WZrSSe3 [P3m1] / rVV10 / elastic tensor component C33: 51.76 GPa / elastic tensor component C44: 7.41 GPa / ν (Hill average): 0.305
SrNiAlGe2 [I4mm] / DFT (PBEsol) / elastic tensor component C33: 139.0 GPa / elastic tensor component C44: 46.50 GPa / polarization-averaged intraband plasma energy: 4.532 eV / ωp (basal plane): 4.356 eV / Drude ħω_p (c-axis component): 4.865 eV / directionally averaged resistivity–mean free path product: 17.38 10⁻¹⁶ Ω m²